Simulation summary

Compound & Case & Theory & Computed band gap [eV] \\
\hline
antifluorite Na$_2$Se & +1% (001) biaxial strain & HSE06@PBE & 2.87 \\